Calculated properties

compound, symmetry, case, functional, remark, energy relative to the ordered Immm structure [meV per atom]
GeO₈Sn₃, "Cmmm, #65", -, PBEsol, doubtful: it includes the strain energy of another functional's geometry, -4.685
Ge₃O₈Si, "Pmmm, #47", -, PBE, -, 9.576
O₈Si₂SnTi, "Pmmm, #47", -, r2SCAN, doubtful: it includes the strain energy of another functional's geometry, 10.26
Hf₃O₈Ti, "Pmmm, #47", -, PBE, doubtful: it includes the strain energy of another functional's geometry, 13.27
InN₃Y₂, "C2/c, #15", -, PBE, doubtful: it includes the strain energy of another functional's geometry, 1.933
GeO₈Si₃, "Pmm2, #25", -, PBE, doubtful: it includes the strain energy of another functional's geometry, 3.576
ZrTi2N3, C2/m, C2/m order, LDA, doubtful: it includes the strain energy of another functional's geometry, -7.961
C₃Ta₂V, "C2/m, #12", atomic ordering with C2/m symmetry, SCAN, doubtful: it includes the strain energy of another functional's geometry, -1.127